We ran r2SCAN+SOC on Sr2InBi5 (Cmmm) (+6.75% shear strain between [100] and [010]) and found that its computed energy band gap is 0.00 eV.